Calculated properties

HISS predicts that an Ag1 F8 La2(010) slab (space group C2/m, #12) (11.3 Å slab) (remark: doubtful: it includes the strain energy of another functional's geometry) has a surface energy of 0.41 J/m².